DFT results

PET-OMat-S (machine-learned potential) run on ThRu2Ge2 in I4/mmm, Vac(Th)^{×} center, 25-atom cell, from the pure elements finished: formation energy = 4.2 eV
r2SCAN+rVV10 run on SnGeHf2O8 in Cmm2, Vac(O)^{×} center (site 3 of 4), 24-atom cell, from the pure elements (remark: doubtful: it includes the strain energy of another functional's geometry) finished: formation energy = 4.9 eV